DFT results

Q: What does PBE+D3(BJ) give for a neutral Bi monovacancy (V_Bi) (site 3 of 4) in Bi2SbTe3 (P3m1) (36-atom cell)?
A: The mean outward shift of the defect site's first shell of neighbours is -0.407 Å and the largest shift of a host atom is 0.423 Å.

Q: What does PET-OMat-S (machine-learned potential) give for ordered Cd0.5Mg0.375Zn0.125Se0.375Te0.625 (Pm)?
A: The shear modulus (Hill average) is 14.33 GPa, the Young's modulus (Hill average) is 38.23 GPa, the highest zone-centre vibration of the computed cell is 275.5 cm⁻¹, the energy of mixing from Cd4Zn4Se3Te5 and Cd4Mg4Se3Te5 in the Pm structure is 6.900 meV/atom, the Poisson's ratio (Hill average) is 0.334 and the longitudinal speed of sound in a polycrystal is 3.481 km/s.

Q: What does HSE06 give for WMoS2Te2 (P3m1)?
A: The calculated widest gap near the Fermi level is 0.821 eV and the calculated gap between filled and empty levels is 0.821 eV.

Q: What does PBE give for In2AlGaO6 (R3)?
A: The transverse speed of sound in a polycrystal is 3.508 km/s and the elastic Debye temperature is 521.2 K.